{"formula": "Ti in place of Si at the Σ3 (112)[1-10] symmetric tilt boundary of CaF2-structure CoSi2", "case": "area per solute atom of 1.04 nm²", "xc": "GGA-PBEsol", "remark": "not checked against measurements; the fracture surfaces are metastable", "free-surface minus interface segregation energy per solute atom (Rice-Wang, negative = embrittling), with the most stable site on either fracture surface [eV]": -0.49}
{"formula": "Si substituting for Ti at the Σ3 (112)[1-10] symmetric tilt grain boundary in rock-salt TiN", "case": "area per solute atom of 0.88 nm²", "xc": "RPBE", "remark": "not checked against measurements", "free-surface minus interface segregation energy per solute atom (Rice-Wang, negative = embrittling), with the most stable site on either fracture surface [eV]": -1.47}
{"formula": "Ga at the Σ13 (510)[001] symmetric tilt grain boundary in bcc Mo", "case": "one solute atom per 0.76 nm²", "xc": "GGA-PBEsol", "remark": "only its sign in r2SCAN was checked against measurements", "free-surface minus interface segregation energy per solute atom (Rice-Wang, negative = embrittling), with the most stable site on either fracture surface [eV]": -1.18}
{"formula": "Cr at the coincidence interface of Ru(0001) with Ta-terminated WC-type TaN(0001)", "case": "one solute atom per 1.01 nm², matched at 16:13 surface cells, rotated by 13.9°, TaN strained by 2.2% and 2.2%", "xc": "r²SCAN", "remark": "this method missed its lab check; an idealized interface, with no sites tried inside the TaN; the host has moments that may be an artifact; the conductor would break within itself first", "Rice-Wang ΔW_sep per solute, solute retained on the cleaved Ru surface (< 0 embrittling) [eV]": -0.31, "change in ideal work of separation per area, solute remaining on the Ru surface [J m⁻²]": -0.05}
{"formula": "Au segregant at the N-terminated Mo(110)/TiN(111) coincidence interface", "case": "one impurity atom per 0.98 nm², near-coincidence match of 14:13 surface cells, in-plane rotation 0.8°, misfit accommodated by straining TiN 0.2% and -2.7%", "xc": "GGA-PBEsol", "remark": "the same calculation in r2SCAN missed its lab check; an idealized interface, with no sites tried inside the TiN; the fracture surfaces are metastable", "Rice-Wang ΔW_sep per solute, solute retained on the cleaved TiN surface (< 0 embrittling) [eV]": 1.13}
{"formula": "Cr at the Rh(111)/TiN(111) coincidence interface with Ti-terminated TiN", "case": "one impurity atom per 1.00 nm², near-coincidence match of 16:13 surface cells, in-plane rotation 13.9°, misfit accommodated by straining TiN -0.4% and -0.4%", "xc": "RPBE", "remark": "the same calculation in r2SCAN missed its lab check; an idealized interface, with no sites tried inside the TiN; the conductor would break within itself first", "Rice-Wang ΔW_sep per solute, solute retained on the cleaved TiN surface (< 0 embrittling) [eV]": 1.30}
{"formula": "Mn substitution for Si at the Σ11 (113)[1-10] symmetric tilt GB in fluorite NiSi2", "case": "area per solute atom of 0.72 nm²", "xc": "GGA-PBEsol", "remark": "not checked against measurements; the cut leaves faces that lie above the crystal's plain ones", "ΔW_sep per solute atom (Rice-Wang), as-cleaved solute site, negative for embrittlement [eV]": 1.64}
{"formula": "Cu (fcc) sigma-9 (114)[1-10] symmetric tilt boundary containing Zn", "case": "area per solute atom of 1.08 nm²", "xc": "r²SCAN", "remark": "only its sign was checked against measurements", "ΔW_sep per solute atom (Rice-Wang), as-cleaved solute site, negative for embrittlement [eV]": -0.14, "change in the Griffith work of interfacial separation due to the solute (solute left at the site where cleavage finds it) [J m⁻²]": -0.02}
{"formula": "Ti impurity at the coincidence interface of (111)-oriented Cu and (110)-oriented W", "case": "solute coverage 1 atom per 1.11 nm², 10:8 coincidence cell, 5.3° rotation, W strained -0.3% and -2.3%", "xc": "GGA-PBEsol", "remark": "the same calculation in r2SCAN missed its lab check; an idealized interface, with no sites tried inside the W; the conductor would break within itself first", "Rice-Wang ΔW_sep per solute, solute retained on the cleaved W surface (< 0 embrittling) [eV]": 0.45}
{"formula": "tungsten substituted for silicon at the (131) twin boundary in C54-structured TiSi2", "case": "1 solute atom per 0.73 nm², axes chosen with a < b < c", "xc": "r²SCAN", "remark": "not checked against measurements", "free-surface minus interface segregation energy per solute atom (Rice-Wang, negative = embrittling), with the most stable site on either fracture surface [eV]": 0.13, "ΔW_sep per unit area with the solute on its preferred fracture surface, at the most stable site [J m⁻²]": 0.03, "ΔE_seg,surf vs substitutional site in bulk TiSi2, most stable site on either fracture surface, negative if bound [eV]": -0.79}
{"formula": "W at the coincidence interface of Cu(111) with cubic (3C) SiC(111) terminated by Si", "case": "one impurity atom per 0.72 nm², near-coincidence match of 13:9 surface cells, in-plane rotation 13.9°, misfit accommodated by straining SiC -1.4% and -1.4%", "xc": "GGA-PBEsol", "remark": "the same calculation in r2SCAN missed its lab check; an idealized interface, with no sites tried inside the SiC; the conductor would break within itself first", "Rice-Wang ΔW_sep per solute, solute retained on the cleaved Cu surface (< 0 embrittling) [eV]": 0.94}
{"formula": "interstitial N at the Σ3 (111)[1-10] symmetric tilt grain boundary in RuAl with the CsCl structure", "case": "area per solute atom of 0.62 nm²", "xc": "GGA-PBEsol", "remark": "not checked against measurements; the fracture surfaces are metastable", "ΔW_sep per solute atom (Rice-Wang), as-cleaved solute site, negative for embrittlement [eV]": -2.13}
{"formula": "P occupying Ir sites at the coincidence-lattice interface of IrAl(110) against Ta-terminated TaN(0001) (WC structure)", "case": "one impurity atom per 1.14 nm², near-coincidence match of 9:16 surface cells, in-plane rotation 5.9°, misfit accommodated by straining TaN -0.4% and -4.2%", "xc": "RPBE", "remark": "the same calculation in r2SCAN missed its lab check; an idealized interface, with no sites tried inside the TaN; the conductor would break within itself first", "Rice-Wang ΔW_sep per solute, solute retained on the cleaved IrAl surface (< 0 embrittling) [eV]": -0.33}
{"formula": "Sc impurity at the coincidence interface of (110)-oriented Mo and (0001)-oriented Ru", "case": "solute coverage 1 atom per 1.05 nm², 15:16 coincidence cell, 24.7° rotation, Ru strained 3% and 0.9%", "xc": "GGA-PBEsol", "remark": "the same calculation in r2SCAN missed its lab check; an idealized interface, with no sites tried inside the Ru", "Rice-Wang ΔW_sep per solute, solute retained on the cleaved Mo surface (< 0 embrittling) [eV]": -0.78}
{"formula": "MoSi2 (C11b), (114)[1-10] symmetric tilt GB, Ti on Mo site", "case": "area per solute atom of 0.81 nm²", "xc": "RPBE", "remark": "not checked against measurements; the fracture surfaces are metastable", "free-surface minus interface segregation energy per solute atom (Rice-Wang, negative = embrittling), with the most stable site on either fracture surface [eV]": -0.35}
{"formula": "Ti segregated to the coincidence interface between Ir(111) and TiN(001)", "case": "one impurity atom per 1.02 nm², near-coincidence match of 16:11 surface cells, in-plane rotation 4.3°, misfit accommodated by straining TiN 3.6% and 0.3%", "xc": "RPBE", "remark": "the same calculation in r2SCAN missed its lab check; an idealized interface, with no sites tried inside the TiN", "Rice-Wang ΔW_sep per solute, solute retained on the cleaved TiN surface (< 0 embrittling) [eV]": 4.62}
{"formula": "In at the coincidence interface of Cu(111) with Ti(0001)", "case": "one solute atom per 0.66 nm², matched at 4:3 surface cells, rotated by 30°, Ti strained by -0.6% and -0.6%", "xc": "RPBE", "remark": "the same calculation in r2SCAN missed its lab check; an idealized interface, with no sites tried inside the Ti; the conductor would break within itself first", "Rice-Wang ΔW_sep per solute, solute retained on the cleaved Ti surface (< 0 embrittling) [eV]": -0.83}
{"formula": "antimony substituted on an Si site at the coincidence interface of tetragonal MoSi2(110) with ruthenium(0001)", "case": "solute coverage 1 atom per 1.24 nm², 7:19 coincidence cell, 4.2° rotation, Ru strained 1.6% and 1.3%", "xc": "GGA-PBEsol", "remark": "the same calculation in r2SCAN missed its lab check; an idealized interface, with no sites tried inside the Ru; the conductor would break within itself first", "Rice-Wang ΔW_sep per solute, solute retained on the cleaved MoSi2 surface (< 0 embrittling) [eV]": -1.85}
{"formula": "S-for-Si substitutional defect at the coincidence heterointerface between C54 TiSi2(001) and N-terminated TiN(111)", "case": "one solute per 1.38 nm² of interface, 7:19 surface-cell match, rotation angle 4.2°, TiN under -3.1% and -3.6% in-plane strain, a shortest, c longest", "xc": "r²SCAN", "remark": "this method missed its lab check; an idealized interface, with no sites tried inside the TiN; may depend strongly on the coverage; the host has moments that may be an artifact; the conductor would break within itself first; the fracture surfaces are metastable", "Rice-Wang ΔW_sep per solute, solute retained on the cleaved TiSi2 surface (< 0 embrittling) [eV]": -2.16, "change in interfacial work of separation ΔW_sep per area, solute on the TiSi2 side after fracture [J m⁻²]": -0.25}
{"formula": "interstitial N at the metastable form of the coincidence interface of IrAl(110) with O-terminated α-quartz SiO2(0001)", "case": "one impurity atom per 1.27 nm², near-coincidence match of 10:6 surface cells, in-plane rotation 0°, misfit accommodated by straining SiO2 1.4% and -0.6%", "xc": "GGA-PBEsol", "remark": "the same calculation in r2SCAN missed its lab check; an idealized interface, with no sites tried inside the SiO2; the partner has distorted; the clean interface may be only metastable; the conductor would break within itself first; the fracture surfaces are metastable; the bare oxygen-rich face may have a lower form", "Rice-Wang ΔW_sep per solute, solute retained on the cleaved IrAl surface (< 0 embrittling) [eV]": -0.35}
{"formula": "P substituting for Mo at the coincidence interface of tetragonal MoSi2(110) with TiN(001)", "case": "one impurity atom per 1.06 nm², near-coincidence match of 6:12 surface cells, in-plane rotation 1.7°, misfit accommodated by straining TiN 2.7% and -3.8%", "xc": "RPBE", "remark": "the same calculation in r2SCAN missed its lab check; an idealized interface, with no sites tried inside the TiN", "Rice-Wang ΔW_sep per solute, solute retained on the cleaved MoSi2 surface (< 0 embrittling) [eV]": -1.81}
{"formula": "chlorine at the coincidence-lattice interface between Ru(0001) and the N-terminated (000-1) face of wurtzite-structure AlN", "case": "one impurity atom per 0.76 nm², near-coincidence match of 4:3 surface cells, in-plane rotation 30°, misfit accommodated by straining AlN 0.5% and 0.5%", "xc": "RPBE", "remark": "the same calculation in r2SCAN missed its lab check; an idealized interface, with no sites tried inside the AlN", "Rice-Wang ΔW_sep per solute, solute retained on the cleaved Ru surface (< 0 embrittling) [eV]": -4.04}
{"formula": "Mn at the coincidence interface of Ru(0001) with two sheets of graphene", "case": "one solute in every 0.82 nm², 13:16 surface cells coincident, 13.9° twist, graphene lattice strained by -1% and -1%", "xc": "r²SCAN+rVV10", "remark": "the same calculation in r2SCAN missed its lab check; an idealized interface, with no sites tried inside the graphene", "Rice-Wang cohesion enhancement per segregant atom on the graphene fracture face (negative values indicate embrittlement) [eV]": 3.76, "change in the ideal work of adhesion per unit area, solute on the graphene fracture surface [J m⁻²]": 0.74}
{"formula": "manganese substituting for aluminum at the Σ9 (221)[1-10] symmetric tilt grain boundary in CsCl-type NiAl", "case": "area per solute atom of 0.74 nm²", "xc": "r²SCAN", "remark": "not checked against measurements; the cut leaves faces that lie above the crystal's plain ones", "free-surface minus interface segregation energy per solute atom (Rice-Wang, negative = embrittling), with the most stable site on either fracture surface [eV]": -0.12, "ΔW_sep per unit area with the solute on its preferred fracture surface, at the most stable site [J m⁻²]": -0.03, "ΔE_seg,surf vs substitutional site in bulk NiAl, most stable site on either fracture surface, negative if bound [eV]": -0.29}
{"formula": "Mn at the coincidence interface of Cu(111) with two sheets of 2H-MoS2", "case": "one solute atom per 1.04 nm², matched at 19:12 surface cells, rotated by 6.6°, MoS2 strained by -0.2% and -0.2%", "xc": "r²SCAN+rVV10", "remark": "the same calculation in r2SCAN missed its lab check; an idealized interface, with no sites tried inside the MoS2; includes a transfer of charge that parted faces wouldn't have", "Rice-Wang ΔW_sep per solute, solute retained on the cleaved MoS2 surface (< 0 embrittling) [eV]": 2.33, "change in interfacial work of separation ΔW_sep per area, solute on the MoS2 side after fracture [J m⁻²]": 0.36}
{"formula": "Cl on an Al site at the Al-terminated θ-CuAl2(001)/N-terminated WC-type TaN(0001) coincidence interface", "case": "one impurity atom per 1.08 nm², near-coincidence match of 3:15 surface cells, in-plane rotation 15°, misfit accommodated by straining TaN 0.1% and -3.7%", "xc": "RPBE", "remark": "the same calculation in r2SCAN missed its lab check; an idealized interface, with no sites tried inside the TaN; may depend strongly on the coverage; a lower, rearranged form isn't counted; the conductor would break within itself first; the fracture surfaces are metastable", "Rice-Wang ΔW_sep per solute, solute retained on the cleaved CuAl2 surface (< 0 embrittling) [eV]": -1.91}
{"formula": "Cl at the (11-24)[1-100] symmetric tilt grain boundary of hcp Ru", "case": "area per solute atom of 0.65 nm²", "xc": "GGA-PBEsol", "remark": "only its sign in r2SCAN was checked against measurements", "free-surface minus interface segregation energy per solute atom (Rice-Wang, negative = embrittling), with the most stable site on either fracture surface [eV]": -4.55}
{"formula": "Al-for-Si substitution at the CSL interface of tetragonal MoSi2(110) and WC-type TaN(0001) (Ta-terminated)", "case": "one impurity atom per 0.71 nm², near-coincidence match of 4:9 surface cells, in-plane rotation 0.1°, misfit accommodated by straining TaN 2.8% and 2.5%", "xc": "RPBE", "remark": "the same calculation in r2SCAN missed its lab check; an idealized interface, with no sites tried inside the TaN; the conductor would break within itself first", "Rice-Wang ΔW_sep per solute, solute retained on the cleaved MoSi2 surface (< 0 embrittling) [eV]": -0.02}
{"formula": "Mn at the coincidence interface of Rh(111) with Ti(0001)", "case": "one solute atom per 1.00 nm², matched at 16:13 surface cells, rotated by 13.9°, Ti strained by 1.6% and 1.6%", "xc": "r²SCAN", "remark": "this method missed its lab check; an idealized interface, with no sites tried inside the Ti; the conductor would break within itself first", "Rice-Wang ΔW_sep per solute, solute retained on the cleaved Ti surface (< 0 embrittling) [eV]": 1.31, "change in ideal work of separation per area, solute remaining on the Ti surface [J m⁻²]": 0.21}
{"formula": "Cu on Ni sites at the coincidence-matched interface of N-terminated wurtzite AlN(000-1) with NiAl(110)", "case": "one impurity atom per 0.93 nm², near-coincidence match of 8:11 surface cells, in-plane rotation 12.4°, misfit accommodated by straining AlN 3.7% and -2.7%", "xc": "RPBE", "remark": "the same calculation in r2SCAN missed its lab check; an idealized interface, with no sites tried inside the AlN; the conductor would break within itself first; includes a transfer of charge that parted faces wouldn't have", "Rice-Wang ΔW_sep per solute, solute retained on the cleaved AlN surface (< 0 embrittling) [eV]": 0.15}
{"formula": "substitutional Ti on Al sites at the RuAl(110)/TiN(111) interface (N-terminated TiN)", "case": "one impurity atom per 1.64 nm², near-coincidence match of 13:21 surface cells, in-plane rotation 11.3°, misfit accommodated by straining TiN 1.7% and -1.2%", "xc": "r²SCAN", "remark": "this method missed its lab check; an idealized interface, with no sites tried inside the TiN; the host has moments that may be an artifact; may not be fully relaxed", "Rice-Wang ΔW_sep per solute, solute retained on the cleaved TiN surface (< 0 embrittling) [eV]": 0.51, "change in interfacial work of separation ΔW_sep per area, solute on the TiN side after fracture [J m⁻²]": 0.05}
{"formula": "S at the Σ3 (112)[1-10] symmetric tilt grain boundary in bcc W", "case": "one solute atom per 0.74 nm²", "xc": "GGA-PBEsol", "remark": "only its sign in r2SCAN was checked against measurements", "free-surface minus interface segregation energy per solute atom (Rice-Wang, negative = embrittling), with the most stable site on either fracture surface [eV]": -4.28}